Task: estimate the r2SCAN+rVV10 result for HfO2:Gd,Ti (antipolar Pbca, Gd = 12.5% of cations, Ti = 6.25% of cations, compensating V_O = 3.12% of O sites) (zero external stress, random alloy modelled by one Hf26Gd4Ti2O62 SQS) (remark: not checked against measurements).
Answer: pseudocubic short-axis length 5.032 Å, intermediate edge length of the pseudocubic cell 5.113 Å and longest edge of the pseudocubic cell 5.228 Å

Q: What does DFT (r2SCAN) give for As on Ga's site at the As core of the 90° Shockley partial in GaAs (F-43m, #216) (Burgers vector 1/6⟨112⟩, line along ⟨110⟩, glide plane (111), core structure: glide set, with the double-period reconstruction, one defect per 16.0 Å of line) (remark: this method missed its lab check in Si; includes the potential of a charged line, which depends on the cell)?
A: The Eb to the dislocation (Eb > 0 attractive), EF at midgap, q_core = -2, q_bulk = +1 is 1.22 eV.

Task: estimate the r2SCAN ΔSCF result for an O atom (neighbours Ga at 1.91 Å (which has 5 O), Ga at 1.98 Å (6 O), In at 2.13 Å (5 O); 2.95 Å from the defect) at an O vacancy holding one H (charge -1; as H on metal; the missing O was bonded to 3 Ga; nearest metals Ga at 1.8 Å, Ga at 2.2 Å, Ga at 2.4 Å, Ga at 2.8 Å and Zn at 3.2 Å) in amorphous mixed oxide of indium, gallium and zinc in the atomic proportions 1:4:1 (remark: not checked against measurements; a learned potential made the glass; it may ionize in a larger cell; metals trap two of the electrons, and in HSE06 such forms are almost never as stable as charge +1; without the cell's charged background, about 0.2 eV higher per unit of positive charge).
Answer: O 1s BE shift vs. mean O BE of the defect-free film -0.41 eV

Task: estimate the transition-state theory on r2SCAN+rVV10 result for trimethylaluminium adsorbed on a full inhibitor layer of acetic acid (bound by AcOH → C2H3O2* + ½ H2; 7.6 per nm²), less one molecule per cell, on bare Ru(0001) (1.57 nm² cell, gas at 10 Pa) (remark: not checked against measurements; the inhibitors move aside, over an unknown barrier; with estimated vibrations).
Answer: log10 θ_mol,eq (fractional, non-reactive) at 250 °C -7.2

Task: estimate the rev-vdW-DF2 result for the reaction Ni(tmeda)Cl* → Ni(tmeda)* + Cl* on Si-terminated NiSi2(111) (tmeda: tetramethylethylenediamine) (remark: this method missed its lab check; the barrier may be far too high, as the path may not begin at the reactant's lowest pose).
Answer: energy barrier for the surface reaction from the adsorbed initial state 0.52 eV

Q: What does hybrid DFT (HSE06) give for the point defect V_{Hf} in monoclinic HfO2 (overall spin moment 0 μB when the defect charge is 0, 1 μB when it is -1) (remark: a lower electronic state was found; the carrier changes its orbital on the way; one vibration describes it poorly; the host also self-traps holes; such barriers missed their lab check, and real ones can be far lower)?
A: The classical h⁺ capture barrier (CCD curve crossing, q_initial = -1) is 0.06 eV and the activation barrier for capture of a hole at charge -1, Marcus model is 0.11 eV.

Task: estimate the ωB97M-V/SMD//B3LYP-D4 result for the reaction of HF2⁻(aq) with the silicon nitride model cage Si4(NH)6 that breaks the Si–N bond of Si(OH)-NH at one corner (remaining corners terminated with H) (direct reaction in 1 M etchant without forming an adduct, 3 extra explicit solvent waters) (remark: this method missed its lab check).
Answer: electronic energy ΔE of the prereaction complex referenced to the free reactants -55.5 kJ/mol, electronic energy of the transition state relative to the separated reactants (Si-F forms and Si-N breaks) -38.5 kJ/mol and electronic energy ΔE of the product complex referenced to the free reactants -166.4 kJ/mol

Q: What does DFT (r2SCAN) give for interstitial hydrogen at the (101)/[010] symmetric tilt boundary in θ-phase CuAl2 (A = 0.92 nm² per solute) (remark: not checked against measurements; a lower structure of the clean boundary exists)?
A: The change in ideal work of separation per segregant atom, Rice-Wang thermodynamic model, segregant remaining at its as-fractured site (negative if embrittling) is -0.11 eV, the change in work of separation per area, solute retained at the site exposed by cleavage is -0.02 J/m2 and the ΔEFS, interstitial solute from bulk CuAl2 to the cleaved surface, solute not relocated after cleavage (negative if bound) is -0.25 eV.